Computed values

HSE06 on r²SCAN geometries run on amorphous In-Ga oxide (In:Ga = 1:1), O atom (bonded to 2 In and 1 Ga; 3.17 Å from the defect) at an O vacancy holding one H (charge +1; as H on metal; the missing O was bonded to 1 In and 2 Ga; nearest metals Ga at 1.6 Å, In at 2.2 Å, Ga at 2.8 Å, In at 3.4 Å and Ga at 3.6 Å) (remark: such values missed their lab check; a learned potential made the glass; includes a lasting rearrangement of the glass) finished: ¹⁷O C_Q = 5.42 MHz
DD-PBE0 on HSE06 geometries run on alpha-Al2O3 in R-3c, Co interstitial (Co_{i}), charge 0, spin 1/2, about C1 symmetry, nucleus: Co with 4 O at 1.91 to 2.24 Å and 1 Al at 2.07 Å, part of the defect and with the most spin (remark: not checked against measurements; this charge is never the stable one) finished: e²Qq/h (⁵⁹Co) = -112 MHz
PBEsol run on hydroxylated (101) face of α-cristobalite SiO2 with 4.9 OH nm⁻² present as single silanols, band of the N-H stretch of hydrogen-bonded NH2 bonded to Mo (one mode per cell) at the reacting site after the step O-MoOCl3* + NH3 → O-MoOCl2(NH2)* + HCl (earlier: MoOCl4 binds at O-H and loses Cl as HCl), slab model with a cell area of 1.6 nm² (remark: not checked against measurements; the product may have lower forms; rough, from few k-points) finished: IR intensity per cell summed over both in-plane directions = 1800 km/mol
RPBE//rev-vdW-DF2 run on net deposition reaction HfF4 (g) + 4 SiH2Cl2 (g) -> HfSi2 (s) + 2 SiF2 (g) + 8 HCl (g) (remark: this method missed its lab check, putting depositions too far uphill) finished: ΔE_rxn (electronic) = 8.79 eV, free energy of reaction, ΔG_r, at 200 °C and a partial pressure of 1 bar for each gas = 5.54 eV, free energy of reaction, ΔG_r, at 300 °C and a partial pressure of 1 bar for each gas = 4.91 eV, free energy of reaction, ΔG_r, at 400 °C and a partial pressure of 1 bar for each gas = 4.28 eV
r2SCAN run on Os2Al3 in I4/mmm, free-standing 0.47 nm diameter [100] nanowire, 4 atoms per repeat, as Al2Os2 (remark: this method missed its lab check on elements' work functions; the relaxation wasn't fully converged; magnetic here, unlike the bulk, perhaps spuriously) finished: WF = 3.85 eV
PBEsol on r²SCAN geometries run on ZrN in Fm-3m, In interstitial (In_{i}) (remark: not checked against measurements; it pushes an atom of N off its site) finished: heat of solution of In from bulk indium = 12.23 eV
harmonic transition-state theory on r²SCAN+rVV10//rev-vdW-DF2 run on the reaction MoO2(acac)2* → MoO2(CH3C(O)CHC(CH2)O)(acac)* + H* on Mo(321) precovered with 7.8 O per nm², 1.67 nm² cell, acac: acetylacetonate (remark: the same calculation in rev-vdW-DF2 missed its lab check on clean surfaces' barriers; may be too fast, as any rise to the separated fragments isn't counted) finished: log10 of the forward rate coefficient in s⁻¹ at 200 °C = 7.0, log10 of the forward rate coefficient in s⁻¹ at 300 °C = 7.7, log10 of the forward rate coefficient in s⁻¹ at 400 °C = 8.2, log10 of the reactive sticking probability at 300 °C, assuming no blocking by the layer = 0.0
r2SCAN run on interstitial N at the coincidence interface of C54 TiSi2(001) with N-terminated TiN(111), interfacial area of 1.38 nm² per solute, 7:19 surface-cell matching, rotated 4.2°, strains of -3.1% and -3.6% applied to TiN, a the shortest and c the longest lattice axis (remark: this method missed its lab check; an idealized interface, with no sites tried inside the TiN; may depend strongly on the coverage; the host has moments that may be an artifact; the conductor would break within itself first; the fracture surfaces are metastable) finished: solute-induced change in the work of separation per solute atom in the Rice-Wang model, solute on the TiN side after fracture (negative = embrittling) = 1.51 eV, ΔW_sep (solute on the TiN fracture surface) = 0.18 J/m^2